Simulation summary

| Formula | Space group | Method | n_max − n_min | Refraction index |
|---|---|---|---|---|
| Al2SbP | I-42d, no. 122 | r2SCANh, of the electrons alone, at long wavelengths | 0.005 | 2.944 |
| Ga2SiTe | I-42d, no. 122 | HSEsol, of the electrons alone, at long wavelengths | 0.030 | 3.402 |
| Ba3Lu4O9 (barium lutetium oxide) | R3, no. 146 | HSE06, of the electrons alone, at long wavelengths | 0.022 | 1.939 |
| Li2ThTe3 (lithium thorium telluride) | C2/m, no. 12 | r2SCANh, of the electrons alone, at long wavelengths | 0.151 | 2.639 |